Simulation summary

crystal & space group & theory & nearest neighbours (Cr–N) [Å] & nearest neighbours (Ca–N) [Å] \\
\hline
Ca6CrN5 & #193 & r²SCAN & 1.78 & 2.40 \\